Computed values

With HISS, we obtain for the GdPt2In (10-10) surface (P63/mmc, #194) (11.8 Å film) a total magnetic moment per atom of 1.8 μB/atom.
Calculations on FeRuGa (Pm) with HSE06 hybrid DFT yield a total magnetic moment per atom of 1.4 μB/atom.
With r2SCAN meta-GGA, we obtain for a (100) film of ScNiC2 (about 8 Å thick, with Fe for the outermost Ni) a total magnetic moment per atom of 0.2 μB/atom.
With rVV10, we obtain for a sheet of NiTa2F12 (P-1, #2) (2 layers) a total magnetic moment per atom of 0.1 μB/atom.
Calculations on the Ce2O2S (11-20) surface (P-3m1, #164) (3.9 Å film) with PBEsol+SOC yield a total magnetic moment per atom of 0.4 μB/atom.
Calculations on the MnFe7 (100) surface (I4/mmm, #139) (3.9 Å film) with DFT (PBEsol) (remark: doubtful) yield a total magnetic moment per atom of 1.7 μB/atom.
Calculations on Sc3FeC4 (Immm, #71) with HSE06 hybrid DFT yield a total magnetic moment per atom of 0.3 μB/atom.
With HSE06 hybrid DFT, we obtain for the (100) surface of Cs2MnF2Cl4 (I4/mmm) (10.3 Å film) a total magnetic moment per atom of 0.3 μB/atom.
Calculations on FeGeOS (P212121, #19) with HSE06 hybrid DFT yield a total magnetic moment per atom of 0.5 μB/atom.
Calculations on a (100) film of LaCoNiP2 (about 8 Å thick) with BLYP yield a total magnetic moment per atom of 0.0 μB/atom.
Calculations on a sheet of MoVPt2Se8 (P2, #3) (2 layers) with HSE06 hybrid DFT yield a total magnetic moment per atom of 0.1 μB/atom.
Calculations on CuCo6Pd (Amm2, #38) with r2SCAN meta-GGA yield a total magnetic moment per atom of 1.5 μB/atom.
Calculations on the V2Ni3 (100) surface (Cmcm, #63) (12.6 Å film) with DFT (PBEsol) yield a total magnetic moment per atom of 0.4 μB/atom.
With HSE06 hybrid DFT, we obtain for the Sr2Mn2SnO8 (110) surface (C2/m, #12) (5.2 Å film) a total magnetic moment per atom of 0.5 μB/atom.
Calculations on the Ru3Co2Ni (11-20) surface (P3m1, #156) (5.3 Å film) with DFT-LDA yield a total magnetic moment per atom of 0.7 μB/atom.
With r²SCAN+rVV10, we obtain for the Mn4GeS8 (001) surface (F-43m, #216) (9.3 Å film) a total magnetic moment per atom of 1.2 μB/atom.
Calculations on the Tl2ReCl2Br4 (110) surface (C2/m, #12) (5.7 Å film) with PBEsol+SOC (remark: not the ground state) yield a total magnetic moment per atom of 0.3 μB/atom.
With DFT (PBEsol), we obtain for Ta4VS8 (Cm) a total magnetic moment per atom of 0.1 μB/atom.
With r2SCAN meta-GGA, we obtain for the (010) surface of Li3OsO4 (C2/m) (5.8 Å film) (remark: not the ground state) a total magnetic moment per atom of 0.2 μB/atom.
With HSE06 hybrid DFT, we obtain for a (100) film of SrMnRhGe2 (about 8 Å thick, with Ti for the outermost Mn) a total magnetic moment per atom of 0.5 μB/atom.
With r2SCAN meta-GGA, we obtain for the (100) surface of BaYb2NiO5 (Immm) (5.5 Å film) (remark: doubtful: the cell isn't fully relaxed) a total magnetic moment per atom of 0.4 μB/atom.
With r2SCAN meta-GGA, we obtain for CrMo2WPt4Pd4 (Pmm2) a total magnetic moment per atom of 0.2 μB/atom.
With r2SCAN meta-GGA, we obtain for the WCo2Pt (100) surface (I-4m2, #119) (5.5 Å film) a total magnetic moment per atom of 0.8 μB/atom.
With vdW-DF2, we obtain for a (110) film of FeCo5Al4 (about 8 Å thick, with Ga for the outermost Al) a total magnetic moment per atom of 0.5 μB/atom.
With rev-vdW-DF2, we obtain for the (110) surface of CrFe2Al (P4/mmm) (5.9 Å film) a total magnetic moment per atom of 0.0 μB/atom.
Calculations on a (10-10) film of Y3Ni2CuAl3 (about 12 Å thick (on the ordered crystal's own axes), with Er for the outermost Y) with DFT (PBEsol) yield a total magnetic moment per atom of 0.3 μB/atom.
Calculations on the (110) surface of BaCoTaO5 (C2/c) (10.6 Å film) with HSE03 yield a total magnetic moment per atom of 0.5 μB/atom.
With HSEsol, we obtain for a sheet of MnAsS4 (C2/m, #12) (2 layers) a total magnetic moment per atom of 0.4 μB/atom.
With DFT (PBEsol), we obtain for Mn6Ge2P (P-62m, #189) (remark: doubtful: it relaxed to a cell whose proportions differ from the given one's by over 8%) a total magnetic moment per atom of 1.0 μB/atom.
With DFT (PBEsol), we obtain for the (001) surface of MnBiSe2Br (Pnma) (12.7 Å film) (remark: not the ground state) a total magnetic moment per atom of 1.0 μB/atom.
Calculations on the MnCo5 (101) surface (P4/mmm, #123) (7.1 Å film) with HSE06 hybrid DFT (remark: doubtful) yield a total magnetic moment per atom of 2.2 μB/atom.
With HSE12, we obtain for the HfCrAl4 (001) surface (Pmma, #51) (19.7 Å film) a total magnetic moment per atom of 0.5 μB/atom.